formula & symmetry & functional & largest atomic moment [μB] & magnetisation [T] & lead of parallel spins over the best other order [meV per magnetic atom] & measured \\
\hline
orthorhombic GaFeMnO4 & Imma, No. 74 & DFT (r2SCAN) & 3.86 & 0.00 & -317 & GaFeMnO4 (spinel, Fd-3m): saturation moment per atom 0.0786 μB (slowly cooled) \\